First-principles data

Calculations on CoPt2Sn (P4/mmm, #123) (on the lattice of RhPt2Sn) with DFT-HSE06 (remark: doubtful: the run may have ended in a false, metastable or unconverged electronic or spin state) yield a density of states within about 0.2 eV of the Fermi level of 0.240 states/eV per atom, a spin polarisation near the Fermi level of 11.21 % and a largest spin moment on one atom of 1.969 μB.